First-principles data

The (001) surface of MnGaGe [I4/mmm] (11.5 Å film) was studied in r2SCAN meta-GGA (remark: doubtful), where its work function equals 4.86 eV.